DFT results

Formula  Space group  System  Theory  Remark  Result
adsorbed SiH4 on Si-terminated Mo3Si(110) carrying 5.9 pre-adsorbed I per nm²  -  supercell area of 1.35 nm²  rev-vdW-DF2  this method missed its lab check on clean surfaces; it binds differently on the clean surface  change in adsorption energy relative to the clean surface (positive = weaker binding) 1.24 eV
NiF2(110)  -  reaction Ni* + 2 F* + SiI4(g) → Ni vacancy + NiFI(g) + SiFI3(g) at a top Ni atom (originally bonded to 5 F), 1.20 nm² cell  rev-vdW-DF2//r²SCAN+rVV10  r2SCAN+rVV10 missed its lab check on which materials etch  overall reaction energy per removed atom 2.77 eV
bare TiN(100)  -  ordered monolayer of the carboxylic acid C8H8O2 (R-COOH → RCOO* + ½ H2, R = benzyl), 3.2 molecules per nm², 2 per cell  r²SCAN+rVV10 on rev-vdW-DF2 geometries  not checked against measurements  grafting energy per molecule from the vapour onto the ungrafted surface (favourable when negative) -2.98 eV; bare-substrate work function 2.79 eV
unsupported 3-cation-layer Hf0.5Zr0.5O2 (011) slab cleaved from the antipolar Pbca phase  -  hkl relative to a 10.0 Å × 5.2 Å × 5.1 Å cell, alternating Hf and Zr cation planes, unpassivated  one-shot HSE06 on r²SCAN+rVV10 orbitals and geometries  not checked against measurements; the film left that phase as it relaxed, and what it became depends on the search; the k-mesh can miss a band edge  ionization energy averaged over both surfaces 7.84 eV; EA (average of both surfaces) 2.48 eV
zinc-blende indium monophosphide  F-43m  complex formed by an O substitutional on P and a Si substitutional on In (O(P)–Si(In)), lowest-energy structure taken separately for each charge  HSE06  -  change in defect formation energy at -1.5% volumetric strain under hydrostatic deformation, charge state 0 -224 meV; change in defect formation energy at +1.5% volumetric strain under hydrostatic deformation, charge state 0 207 meV; strain-induced change in formation energy of the defect in charge state 0, most favourable orientation, (001) biaxial strain of -2% -590 meV; strain-induced change in formation energy of the defect in charge state 0, most favourable orientation, (001) biaxial strain of +2% 109 meV; E_form(ε = -1%) − E_form(ε = 0), uniaxial σ ∥ [110], q = 0, lowest-energy orientation -162 meV; E_form(ε = +1%) − E_form(ε = 0), uniaxial σ ∥ [110], q = 0, lowest-energy orientation -6 meV
alpha-Al2O3  R-3c  Hf on Al's site next to a vacancy of Al, charge -1, spin 1/2, about C1 symmetry, nucleus: O with 3 Al at 1.87 to 1.99 Å, with the most spin  HSE06  -  smallest-magnitude principal value of the ¹⁷O hyperfine tensor 70.7 MHz; ¹⁷O A-tensor eigenvalue of intermediate magnitude 70.8 MHz; largest-magnitude principal value of the ¹⁷O hyperfine tensor -302 MHz; core-polarization contribution to the ¹⁷O isotropic hyperfine coupling constant 104 MHz
Ni at the coincidence interface of Cu(111) with C-terminated 3C-SiC(-1-1-1)  -  one solute atom per 0.72 nm², matched at 13:9 surface cells, rotated by 13.9°, SiC strained by -1.4% and -1.4%  r2SCAN  not checked against measurements; an idealized interface, with no sites tried inside the SiC; includes a transfer of charge that parted faces wouldn't have  surface segregation energy E_seg^surf relative to substitution in bulk Cu, solute on the SiC fracture surface (negative if bound) 0.05 eV
wurtzite-structure AlN containing 4.17 at.% indium and 4.17 at.% lutetium relative to total cations  -  stress-free, single Al44In2Lu2N48 special quasirandom structure, collective polarization reversal through the hexagonal-BN-like intermediate  r²SCAN+rVV10  -  mean anion travel with respect to the cation sublattice 1.180 angstrom; effective charge of an anion over its travel -2.97 e
polar orthorhombic hafnium(IV) oxide  Pca21  complex formed by a C substitutional on O and a Ti substitutional on Hf (C(O)–Ti(Hf)), charge -1, spin 1/2, on the O site with 3 Hf at a mean 2.10 Å, about C1 symmetry, nucleus: O with 3 Hf at 2.04 to 2.13 Å, 2.92 Å from the atom with the most spin  HSE06  this charge is never the stable one; the electron may be partly the host's own  smallest-magnitude principal value of the ¹⁷O hyperfine tensor -5.77 MHz; ¹⁷O A-tensor eigenvalue of intermediate magnitude -5.79 MHz; largest-magnitude principal value of the ¹⁷O hyperfine tensor -13.3 MHz; core-polarization contribution to the ¹⁷O isotropic hyperfine coupling constant 1.82 MHz
Mo2C (molybdenum hemicarbide)  Pbcn  Fe diffusion by exchange with a vacancy, on the Mo site, paired with a V_Mo, axes a < c < b, rich limits from the pure elements or spontaneous vacancy formation, competing phases ignored  PBEsol on r²SCAN geometries  the same calculation in r2SCAN missed its lab check; diffusion in real samples may be far faster  activation energy of diffusion with equilibrium vacancies, Mo-rich 5.26 eV; activation energy of diffusion with equilibrium vacancies, C-rich 4.95 eV
diamond (Fd-3m structure) in which boron substitutes for 3.12% of the carbon atoms (5.5×10²¹ impurities per cubic centimeter)  -  neutral dopants on a regular lattice, r2SCAN cell of the dopant-free crystal, SOC off  TASK on r²SCAN geometries  the same calculation in HSE06 missed its lab check  optical hole mass with EF shifted rigidly in the undoped host bands to give the same hole count 0.499 mₑ; unscreened intraband plasma energy ħω_p of the dopant-free host with the Fermi level rigidly shifted to the same hole density 3.91 eV
structurally distorted (100)-oriented cubic TaN with a bare surface  -  surface Ta atom (bonded to 5 N, and to F of the adsorbate; 0.5 Å below the adsorbate-free surface's top heavy atom) beside reacted CF (split into C (on N and Ta) and F (on Ta)), coverage = 0.65/nm2  r²SCAN+rVV10  the thin slab distorts; the surface is metastable, as it has a lower form; other products may be lower  shortest Ta–N bond 2.17 angstrom; maximum bond distance r_max(Ta–N) 2.28 angstrom; surface–adsorbate Ta–F bond length 1.91 angstrom
wurtzite ZnO  P6₃mc  K at the Zn position, BTE-RTA, T = 300 K, q = -1, n_def = 1e20 cm⁻³, carrier-phonon scattering not included  r²SCAN + T-matrix and Boltzmann transport  this method missed its lab check on dopants that give free carriers; the defect's scattering is probably a little low  phonon frequency at 50% thermal conductivity accumulation 2.2 THz; phonon mean free path at 50% cumulative thermal conductivity 63 nm
TiSi2O6 with an amorphous structure  -  reaction Ti-O + NH3 → Ti-NH2 + H-O of one molecule with one Ti-O bond, for a single site chosen for its low-energy transition state, bond length 1.82 Å, the Ti under attack bound to 6 O and the departing O to 1 Si and 1 Ti at 140° to that bond  r²SCAN on r²SCAN+rVV10 geometries  barely checked against measurements; a learned potential made the glass; other bonds change too; probably about 0.2 eV too low, to judge by coupled cluster on molecules; the search is unsure in glasses with a metal; the attacked bond doesn't fully break  saddle-point energy (isolated molecule + pristine glass taken as zero) 0.40 eV
amorphous In-Ga-O with In:Ga = 2:1  -  O atom (bonded to 3 In and 1 Ga; 2.64 Å from the defect) at an O vacancy holding two H (charge +2; as one H on metal and a hydroxyl; the missing O was bonded to 1 In and 2 Ga; nearest metals Ga at 2.0 Å, Ga at 2.1 Å, In at 2.4 Å, In at 3.0 Å and Ga at 3.7 Å)  HSE06 on r²SCAN geometries  such values missed their lab check; a learned potential made the glass; the sign means little, as η is near 1  oxygen-17 quadrupolar coupling C_Q 1.81 MHz
wurtzite AlN  P63mc  Ca on Al's site next to Ti on Al's site, charge 0  r2SCAN  such values missed their lab check  initial-state N 1s core-level binding energy shift relative to the pristine crystal for an atom 1.3 Å from the defect center 0.11 eV; initial-state N 1s core-level binding energy shift relative to the pristine crystal for an atom 2.0 Å from the defect center 0.64 eV; initial-state N 1s core-level binding energy shift relative to the pristine crystal for an atom 2.7 Å from the defect center -0.99 eV; initial-state N 1s core-level binding energy shift relative to the pristine crystal for an atom 2.8 Å from the defect center -0.99 eV; average change in nitrogen 1s binding energy from its perfect-crystal value for 2 atoms 3.0 Å from the defect center (initial-state approximation) 0.51 eV; initial-state N 1s core-level binding energy shift relative to the pristine crystal for an atom 3.6 Å from the defect center -0.78 eV